Simulation summary

When orthorhombic Ba2PtH4 (Pnma, #62) is calculated with r2SCAN+rVV10, the calculated Eg (direct) is 1.62 eV.
We ran hybrid DFT (HSE06) on orthorhombic K2Si3O7 (Cmc21, #36) and found that its calculated Eg (direct) is 6.31 eV.